Simulation summary

(2×1)-reconstructed Si₀.₅Ge₀.₅(100) surface with every dimer atom capped by a single Cl, one impact of a neutral 25 eV Kr atom, vertical incidence, aimed 0.1 Å from the highest Si, line passing 0.64 Å from an Cl at z = +1.9 Å and 0.10 Å from an Si at z = 0 (z up from the top), slab 0 K
functional: PBEsol on r2SCAN geometries
remark: not checked against measurements; one trajectory, not a mean
lasting energy change (of the relaxed slab and whatever left it, at rest, over the untouched slab and the free projectile): 4.49 eV

reconstructed a-SiO₂ surface with F, one impact of a neutral 50 eV Ar atom, impinging along the normal, aimed 0.1 Å from the highest Si, with the line 0.89 Å from an F atom 0.8 Å over the top and 0.10 Å from an Si atom 0.4 Å under the top, surface at 0 K
functional: r2SCAN+rVV10 on r2SCAN geometries
remark: not checked against measurements; one trajectory, not a mean; a learned potential made the glass
lasting energy change (of the relaxed slab and whatever left it, at rest, over the untouched slab and the free projectile): 6.05 eV

Si(100)-(2×1), with one Br on each dimer atom, one impact of a neutral 50 eV Ar atom, incident along the normal, on a line that passes 0.93 Å from Br 2.1 Å above the top and 0.70 Å from Si at the top, slab at 0 K
functional: PBEsol on r2SCAN geometries
remark: not checked against measurements; one trajectory, not a mean
lasting energy change (of the relaxed slab and whatever left it, at rest, over the untouched slab and the free projectile): 6.01 eV

clean (110)-oriented molybdenum surface, one impact of a neutral 50 eV Ar atom, normal incidence, impact parameter 0.87 Å to a topmost Mo and 0.84 Å to a second Mo 2.1 Å below the top, T = 0 K
functional: PBEsol on r2SCAN geometries
remark: not checked against measurements; one trajectory, not a mean
lasting energy change (of the relaxed slab and whatever left it, at rest, over the untouched slab and the free projectile): 3.05 eV